Simulation summary

When the band of the Si-O stretch of O bonded to Hf and Si (mixed with the Hf-O stretch of O bonded to Hf and Si; one mode per cell) at the reacting site before the step O-HfBr3* + H2O → O-HfBr2(OH)* + HBr (earlier: HfBr4 binds at O-H and loses Br as HBr) on α-cristobalite SiO2(101) slab bearing 4.9 single silanols (≡Si-OH) per square nanometer of surface (A_cell = 1.6 nm²) is calculated with r2SCAN+rVV10, the mean length of the stretching bonds is 1.621 Å, the Cartesian force constant between the bond's two atoms (along the bond) is 22.9 eV/Å² and the share of the named motion in the band is 53 %.